We ran HSE12s on TiPt2Al4(11-20) (space group R-3m, #166) (film thickness 10.7 Å) and found that its D(E) averaged from about 0.2 eV below to about 0.2 eV above EF is 0.263 states/eV per atom, its spin polarisation near the Fermi level is -4.98 % and its largest atomic spin magnetic moment is 1.066 μB.